{"compound": "Mo-doped β-Ga₂O₃ (C2/m, 1.67% of Ga sites substituted, 6.3×10²⁰ cm⁻³)", "system": "ordered neutral dopants, site CN = 6 (O neighbors), undoped-host lattice (r2SCAN), w/o SOC", "method": "TASK on r2SCAN geometries", "remark": "not checked against measurements", "calculated mean energy of the second-lowest majority-spin Mo d level in the gap (above the valence band edge) [eV]": 2.84, "calculated bottom of the second-lowest majority-spin Mo d level in the gap (above the valence band edge) [eV]": 2.83, "calculated top of the second-lowest majority-spin Mo d level in the gap (above the valence band edge) [eV]": 2.85, "filling of the second-lowest majority-spin Mo d level in the gap [%]": 100, "share on Mo of the second-lowest majority-spin Mo d level in the gap [%]": 79}